First-principles data

* SrCuGe [P213]: GGA-PBEsol (remark: doubtful: the average over energy may be far from the value at the Fermi level itself, and can even change the other way) DOS within ~0.4 eV of E$_F$ 0.477 states/eV per atom
* Ti2Ru3Ni2Al3 [P4mm]: HSE DOS within ~0.4 eV of E$_F$ 0.214 states/eV per atom
* SrCoNiP2 [I-4m2], neutral Ni-on-Co antisite, 25-atom cell: GGA-PBEsol DOS within ~0.4 eV of E$_F$ 0.785 states/eV per atom, total spin moment m$_s$ of the cell 0.000 μB, largest atomic spin magnetic moment 0.000 μB
* In$_2$Pd$_7$Ba$_3$ [C2/m, no. 12], Zn$_{\mathrm{In}}$ defect, 1-in-6 replacement: GGA-PBEsol DOS within ~0.4 eV of E$_F$ 0.424 states/eV per atom
* PtCoO2 [R-3m]: LDA+U DOS within ~0.4 eV of E$_F$ 0.179 states/eV per atom
* AlCaSi [I4$_1$md, no. 109], Sb$_{\mathrm{Si}}$ defect, 1-in-10 replacement: r²SCAN DOS within ~0.4 eV of E$_F$ 0.304 states/eV per atom
* Rh$_3$CeB$_2$ [P6/mmm, no. 191], neutral v$_{\mathrm{Ce}}$ defect, calculated in a cell of 36 atoms: GGA-PBEsol DOS within ~0.4 eV of E$_F$ 1.141 states/eV per atom, spin polarization around the Fermi energy 27.31 %, total spin moment m$_s$ of the cell 1.896 μB, largest atomic spin magnetic moment 0.448 μB
* ordered Cu$_2$SnTe$_{2.5}$S$_{0.5}$ [P1, no. 1]: GGA-PBEsol DOS within ~0.4 eV of E$_F$ 0.267 states/eV per atom, excess enthalpy over a mechanical mixture of Cc Cu$_2$SnS$_3$ and Cc Cu$_2$SnTe$_3$ 12.55 meV per atom
* AlZn$_3$Ag$_3$ [P6$_3$/m, no. 176]: GGA-PBEsol DOS within ~0.4 eV of E$_F$ 0.244 states/eV per atom
* Mo$_2$Sc$_2$BC$_2$ [P1, no. 1]: DFT-LDA DOS within ~0.4 eV of E$_F$ 0.488 states/eV per atom
* Ti3C2O [C2/m]: HSE DOS within ~0.4 eV of E$_F$ 0.253 states/eV per atom
* GaZn$_3$Ca$_2$Ge$_4$ [P-4m2, no. 115], neutral C$_{\mathrm{i}}$ defect, calculated in a cell of 30 atoms: r2SCAN+D3(BJ)-ATM DOS within ~0.4 eV of E$_F$ 0.209 states/eV per atom
* Al$_3$Mg$_9$Ba [P-1, no. 2]: HSE DOS within ~0.4 eV of E$_F$ 0.348 states/eV per atom
* Mg8YAg4 [C2/m], Cd substituting for Mg (12-fold site), 1 in 16: GGA-PBEsol DOS within ~0.4 eV of E$_F$ 0.483 states/eV per atom
* Al$_4$NiIrRu$_4$ [P4mm, no. 99]: GGA-PBEsol DOS within ~0.4 eV of E$_F$ 0.823 states/eV per atom
* AgNiLaSi$_2$ [P4/nmm, no. 129], neutral v$_{\mathrm{Ag}}$ defect, calculated in a cell of 30 atoms: GGA-PBEsol DOS within ~0.4 eV of E$_F$ 0.433 states/eV per atom
* Ti5Si3 [P63/mcm], Sb substituting for Si, 1 in 18: r²SCAN DOS within ~0.4 eV of E$_F$ 0.659 states/eV per atom
* rock-salt InSe [Fm-3m], Ru substituting for In, 1 in 16: r²SCAN DOS within ~0.4 eV of E$_F$ 0.373 states/eV per atom
* TiTa$_3$C$_3$Si [Cm, no. 8], neutral H$_{\mathrm{i}}$ defect, calculated in a cell of 24 atoms: MN15-L DOS within ~0.4 eV of E$_F$ 0.294 states/eV per atom
* AlCu$_3$Te$_4$ [P-43m, no. 215], Co$_{\mathrm{Al}}$ defect, 1-in-4 replacement: r²SCAN DOS within ~0.4 eV of E$_F$ 0.483 states/eV per atom
* Sn$_2$GeTe$_4$ [P-1, no. 2]: MS0 DOS within ~0.4 eV of E$_F$ 0.385 states/eV per atom
* Sr3Cd4La [P4/mmm]: r²SCAN DOS within ~0.4 eV of E$_F$ 0.770 states/eV per atom
* IrCaP [P2$_1$3, no. 198]: r²SCAN DOS within ~0.4 eV of E$_F$ 0.231 states/eV per atom
* In$_7$Pd$_2$Ca [I4/mmm, no. 139], neutral v$_{\mathrm{Pd}}$ defect, calculated in a cell of 30 atoms: GGA-PBEsol DOS within ~0.4 eV of E$_F$ 0.397 states/eV per atom